{"formula": "In2TeS4", "sg": "I4/m", "case": "(100) surface, 7.3 Å film", "xc": "HLE17", "ionization energy [eV]": 7.35}
{"formula": "Sr₃FeCu₂O₉", "sg": "#147", "xc": "DFT-PBEsol", "density of states within about 0.4 eV of the Fermi level [states/eV per atom]": 0.564, "spin polarisation near the Fermi level [%]": -19.83, "largest spin moment on one atom [μB]": 2.276}
{"formula": "La₂Ni (1 1 0)", "sg": "#12", "case": "t_film = 10.5 Å", "xc": "DFT-PBEsol", "surface energy [J/m²]": 0.98}
{"formula": "MnSn (10-10)", "sg": "#191", "case": "t_film = 7.7 Å", "xc": "DFT-r2SCAN", "surface energy [J/m²]": 0.88}
{"formula": "Ir5Rh4", "sg": "I4/mmm", "case": "(100) surface, 8.1 Å film", "xc": "DFT-r2SCAN", "mean distance to the nearest neighbour [Å]": 2.589, "distance between the film's outermost nuclei [Å]": 6.511, "shortest distance between two atoms [Å]": 2.551}
{"formula": "Ca₃Ni₂Ga₄ (0 1 0)", "sg": "#12", "case": "t_film = 4.3 Å", "xc": "DFT-PBEsol", "work function [eV]": 3.04}
{"formula": "ordered IrAsTe₀.₅Se₀.₅", "sg": "#4", "xc": "vdW-DF-cx", "remark": "doubtful: it includes the strain energy of another functional's geometry", "formation energy [eV per atom]": -0.44}
{"formula": "La₃Fe₂N₃P₂ (1 0 0)", "sg": "#139", "case": "t_film = 7.5 Å", "xc": "DFT-PBEsol", "density of states within about 0.2 eV of the Fermi level [states/eV per atom]": 0.408}